Calculated properties

| compound | symmetry | system | theory | remark | conduction-band effective mass [m₀] |
|---|---|---|---|---|---|
| SnK4Te4 | P-43m | - | GGA-PBEsol | doubtful | 0.43 |
| Ge6SeTe5 | Cm | +1% biaxial strain in the (001) plane | SCAN | - | 0.22 |
| SnZrPb2O6 | P4/mmm | - | GGA-PBE | - | 0.27 |
| ordered Ga0.125Al0.875P | R3m | +1% biaxial strain in the (11-20) plane | GGA-PBEsol | doubtful | 0.33 |